Calculated properties

* MgTaPd2 [Cmmm], on the lattice of MgZrPd2: DFT (PBEsol) calculated energy gap 0.0 eV
* CaPdO3 [P6_3/mmc, hexagonal], under 12 GPa: mBJ directionally averaged hole effective mass (harmonic mean) 2.396 m0
* Ge3Si2C [P3m1], -1.5% uniaxial strain along [0001]: DFT (r2SCAN) volume per atom 18 A^3/atom
* ZnIrBr6 [P-3, trigonal]: DFT (r2SCAN) (remark: doubtful: the cells may differ in a second way, such as a distortion that only some of them made, so their differences needn't come from the stated change) total energy with respect to the R-3-ordered phase -18.53 meV per atom
* MgCdHg2Se4 [I-42m, tetragonal], under biaxial strain of +3% in the (110) plane, other dimensions fixed: DFT (r2SCAN) strain-induced change in total energy 16.53 meV per atom, half-trace of the in-plane stress tensor (compression negative) 2.983 GPa
* LiFeF6 [R-3, rhombohedral]: DFT (PBEsol) volume per atom 13 A^3/atom
* Ta4FeIr3 [I4/mmm, tetragonal]: WC electronic density of states near the Fermi level (within about 0.2 eV) 0.881 states/eV per atom
* SeO2 [P4_2/mbc, tetragonal], -3.6% [100] uniaxial strain: r2SCAN+D3(BJ) c-axis length 5.072 Å, D_calc 4.291 g/cm³, mean NN distance 1.694 Å, minimum distance from O to its nearest neighbors 1.637 Å, longest O bond length in the first coordination shell 1.810 Å, average lateral strain 1.178 %; vs measured: unstrained SeO2 (downeyite, P42/mbc): density 4.161 g/cm³ (X-ray); unstrained SeO2 (tetragonal, P42/mbc): a = 8.37, c = 5.062 Å
* Ni3In2Bi [P6/mmm, hexagonal], +1.5% equibiaxial strain in (0001): DFT (r2SCAN) volume per atom 18 A^3/atom
* LiS [P63/mmc], +4.5% biaxial strain in the (0001) plane: vdW-DF3-opt1 (remark: doubtful) directionally averaged hole effective mass (harmonic mean) 0.881 m0
* Cu2HgSnS4 [Aem2, orthorhombic]: DFT (PBEsol) electronic density of states near the Fermi level (within about 0.4 eV) 0.254 states/eV per atom, total energy with respect to the I-42m-ordered phase 62.32 meV per atom
* Au8Ba2Bi3P [Pm, monoclinic]: vdW-DF3-opt2 (remark: doubtful: it includes the strain energy of another functional's geometry) ΔE_f -0.3 eV per atom
* Au6Sn2Bi3Sb [Amm2, orthorhombic]: DFT (PBEsol) volume per atom 24 A^3/atom
* Pd5AuBi4 [Immm], at 8 GPa: BEEF-vdW volume per atom 21 A^3/atom
* Cs2U2O7 [C2/m, monoclinic]: B3PW91 calculated energy gap 3.7 eV
* TiCr2NbO8 [C222], at 4.5 GPa: DFT (r2SCAN) electronic density of states near the Fermi level (within about 0.4 eV) 0.179 states/eV per atom, electron spin polarization in an energy window around E_F 100 %, largest local spin magnetic moment μ_spin 2.466 μB
* Al4As3Sb [R3m, rhombohedral], +1% [0001] uniaxial strain: LAK calculated direct band gap 1.282 eV
* K2CeAg2S4 [C2/m, monoclinic], uniaxial strain ∥ [001]: -4.5%, transverse dimensions constant: hybrid DFT (HSE06) calculated energy gap 1.4 eV
* Mg2CrAsO6 [Cmcm, orthorhombic]: DFT (r2SCAN) largest local spin magnetic moment μ_spin 2.870 μB
* InBSbAs [Pmm2, orthorhombic]: PET-OMat-S (machine-learned potential) volume per atom 23 A^3/atom
* Rh4NiCu5 [P3m1]: hybrid DFT (HSE06) (remark: doubtful) magnetization M 0.2 μ_B/atom
* BaBi2HfO6 [R3]: DD-RSH-CAM calculated direct band gap 4.726 eV, median optical excitation energy 8.166 eV
* NiSiP2 [Ima2, orthorhombic]: MACE-MPA-0 (machine-learned potential) ΔE_f -0.3 eV per atom
* NbCr3Al2C2 [P3m1, trigonal], -3% equibiaxial strain in (0001): DFT (PBEsol) (remark: doubtful: the average over energy may be far from the value at the Fermi level itself, and can even change the other way) electronic density of states near the Fermi level (within about 0.2 eV) 0.676 states/eV per atom
* NaTiS2 [P-3m1, trigonal], under 15 GPa: PBEsol+DMFT largest long-lived d-shell local moment in the paramagnetic state 0.248 μB, largest instantaneous d-shell moment m_inst 1.540 μB, m*/m_band 1.277
* ScI3 [P6_3/m, hexagonal]: DFT (PBEsol) lowest zone-center optical phonon frequency (negative if imaginary) 29.64 cm^-1
* MgSn4N5 [Immm, orthorhombic]: hybrid DFT (HSE06) calculated energy gap 0.0 eV
* Ta2VWN4 [P3m1]: DFT (r2SCAN) volume per atom 10 A^3/atom
* FeNiCl6 [P-31m, trigonal]: r2SCAN+rVV10 volume per atom 22 A^3/atom
* Mg2HfZrN4 [P2/m, monoclinic]: hybrid DFT (HSE06) calculated direct band gap 2.123 eV, directionally averaged hole effective mass (harmonic mean) 0.464 m0, Hill-averaged shear modulus G_H 138.9 GPa, aggregate Young's modulus Y (VRH) 337.1 GPa, Poisson's ratio (Voigt–Reuss–Hill average) 0.213, isotropic aggregate V_P 7.440 km/s
* TiWCo6 [Fm-3m, cubic]: PET-OMat-S (machine-learned potential) (remark: without LO-TO splitting) highest phonon wavenumber at q = 0 (without LO–TO splitting) 291 cm^-1
* C2H6Hg [P2_1/c, monoclinic], under 2 GPa: r2SCAN+D3(BJ) calculated direct band gap 4.630 eV